Computed values

crystal; system; method; remark; result
O-bound bis(tert-butylimido)(dimethylamido)molybdenum fragment from the reaction of Mo(NtBu)2(NMe2)2 with surface O-H (byproduct HNMe2) on amorphous HfO2 having 6.7 OH per nm²; reaction Mo(NtBu)2(NMe2)* + H2 → MoH(NtBu)(NHtBu)(NMe2)*, 2.39 nm² cell; r²SCAN+rVV10; "one patch of a glass that a learned potential made; other bonds change too; the reference surface relaxed to a lower form"; "net Bader charge of the reacting Mo atom at the TS 2.29 e; net Bader charge of the reacting N atom at the TS -1.18 e"
clean Ru(10-10) surface; reaction MoOCl4 → MoCl4* + O*, 0.92 nm² cell; r²SCAN+rVV10; r2SCAN+rVV10's magnetism here may be an artefact; "net Bader charge of the reacting Mo atom at the TS 1.42 e; net Bader charge of the reacting O atom at the TS -0.94 e"
clean Mo(110) surface; "reaction [C6H6N]* + Si(OH)(OtBu)3 → OH* + [C6H6N]Si(OtBu)3* (Si(OH)(OtBu)3 = tris(tert-butoxy)(hydroxy)silane) at a full inhibitor layer of aniline (bound by aniline → C6H6N* + ½ H2; 2.6 per nm²), 1.54 nm² cell"; r²SCAN+rVV10; -; "net Bader charge of the reacting Mo atom at the TS 0.29 e; net Bader charge of the reacting N atom at the TS -1.39 e; net Bader charge of the reacting Si atom at the TS 3.25 e; net Bader charge of the reacting O atom at the TS -1.25 e"
amorphous TiO2 with 4.1 OH per nm² after the reaction O-H* + MoO2(acac)2 → O-MoO2(acac)* + Hacac; reaction MoO2(acac)* + H2 → MoHO2* + Hacac, 1.46 nm² cell; r²SCAN+rVV10; "one patch of a glass that a learned potential made; the precursor's own reaction is doubtful"; net Bader charge of the reacting Mo atom at the TS 2.70 e
Mo native oxide, modeled as a-MoO3 with 4.1 OH/nm²; reaction Mo(C6H6)2 → C12H11Mo* + H* (by C-H scission, and then H2O leaves to the gas, taking the surface's OH with it), 1.46 nm² cell; r²SCAN+rVV10; "a structure isn't fully relaxed; its electronic state is in doubt; one patch of a glass that a learned potential made; other bonds change too"; "net Bader charge of the reacting Mo atom at the TS 2.56 e; net Bader charge of the reacting O atom at the TS -1.14 e; net Bader charge of the reacting C atom at the TS -0.42 e; net Bader charge of the reacting H atom at the TS 0.42 e"
amorphous Ta2O5 with an OH density of 4.7 nm⁻², functionalized through Mo(cht)(CO)3 → Mo(cht)(CO)2* + CO, cht = cycloheptatriene; reaction Mo(cht)(CO)2* + H2 → MoH(CO)2(cht·H)* (with further changes of bonds), 1.27 nm² cell; r²SCAN+rVV10; "one patch of a glass that a learned potential made; other bonds change too; the slab has a lower form"; "net Bader charge of the reacting Mo atom at the TS 1.52 e; net Bader charge of the reacting C atom at the TS -0.18 e"
β-Si3N4(0001) with 6.0 OH and 6.0 NH per nm², carrying the product of O-H* + Mo(NMe2)4 → O-Mo(NMe2)3* + HNMe2; reaction Mo(NMe2)3* + H2 → MoH(NMe2)2* + HNMe2, 1.50 nm² cell; r²SCAN+rVV10; "the precursor's own reaction is doubtful; the slab has a lower form"; "net Bader charge of the reacting Mo atom at the TS 1.86 e; net Bader charge of the reacting N atom at the TS -1.14 e"
TiN(111), with a full layer of O in the places of the next N, and H on one O in three, carrying the product of O-H* + MoOCl4 → O-MoOCl3* + HCl; reaction MoOCl3* + H2 → MoHOCl2* + HCl, 0.93 nm² cell; r²SCAN+rVV10; "the precursor's own reaction is doubtful; the reference surface relaxed to a lower form"; "net Bader charge of the reacting Mo atom at the TS 2.17 e; net Bader charge of the reacting Cl atom at the TS -0.48 e"